Simulation summary

We ran r2SCAN+D3(BJ) on the Ta$_\text{Nb}^{0}$ defect in orthorhombic TaNb$_2$WS$_8$ [Imm2] (calculated in a cell of 24 atoms) (remark: doubtful: the cells may differ in a second way, such as a distortion that only some of them made, so their differences needn't come from the stated change) and found that its electronic density of states near the Fermi level (within about 0.4 eV) is 0.495 states/eV per atom.